Task: estimate the HSE06 ΔSCF result for a Si atom (bonded to 3 O at 1.60 to 1.85 Å and 1 C at 1.88 Å; 2.5 Å from the defect's centre; 1.0 Å into the amorphous SiO2 from the interface) at an O vacancy (charge +2; 1.7 Å into the amorphous SiO2 from the interface) in a stack of SiO₂ on (112̄0) 4H-SiC (remark: atoms' shifts narrowly missed their lab check; one small model of the interface; a bond of the stack has broken; the frozen core made Si's shifts 12% too large in test molecules; includes this model's interface dipole).
Answer: Si 2p core-level shift relative to the mean binding energy inside defect-free 4H-SiC 3.86 eV

Task: estimate the PBEsol ΔSCF on HSE06 geometries result for a Si atom (bonded to 2 O at 1.64 Å, 1 N at 1.68 Å and 1 Si at 2.29 Å; bonded to the added N; 0.6 Å into the Si from the interface) at a regular Si-Si bond with added NH (charge 0; 1.2 Å into the Si from the interface) in a stack of Si(001)–SiO₂ interface model 3 (remark: atoms' shifts narrowly missed their lab check; one small model of the interface; the frozen core made Si's shifts 12% too large in test molecules).
Answer: Si 2p CLS vs. the average BE inside defect-free Si 1.79 eV, Si 2p initial-state shift with respect to the average binding energy in the interior of the silicon without the defect 0.74 eV and final-state component of the Si 2p CLS (vs. defect-free Si interior average) 1.05 eV

Q: What does HSE06 ΔSCF give for a Si atom (bonded to 1 O at 1.62 Å and 3 N at 1.72 to 1.79 Å; bonded to the added O; 3.1 Å into the amorphous Si3N4 from the interface) at interstitial O (charge 0; 2.4 Å into the amorphous Si3N4 from the interface) in a stack of SiO₂/Si₃N₄ interface (remark: atoms' shifts narrowly missed their lab check; one small model of the interface; atoms move off their sites; the frozen core made Si's shifts 12% too large in test molecules)?
A: The Si 2p chemical shift from the average binding energy in the bulk-like region of the amorphous Si₃N₄ in the absence of the defect is 0.60 eV.

Q: What does HSE06 ΔSCF give for a Si atom (bonded to 1 H at 1.48 Å and 4 O at 1.67 to 1.76 Å; bonded to the added H; 4.7 Å into the amorphous SiO2 from the interface) at interstitial H (charge -1; 4.7 Å into the amorphous SiO2 from the interface) in a stack of layer of (001)-oriented m-HfO₂ with an amorphous SiO₂ underlayer (remark: atoms' shifts narrowly missed their lab check; one small model of the interface; the frozen core made Si's shifts 12% too large in test molecules)?
A: The Si 2p CLS vs. the same atom with the defect absent is -2.24 eV.